Simulation summary

A pair made of substitutional nitrogen and substitutional silicon in cubic diamond (carbon) (0 charge state, S = 1/2, symmetry close to Cs) was studied in r²SCAN on HSE06 geometries, where its N↑ − N↓ summed over all C atoms equals 0.82 electrons, its N↑ − N↓ summed over all N atoms equals 0.17 electrons and its N↑ − N↓ summed over all Si atoms equals 0.00 electrons.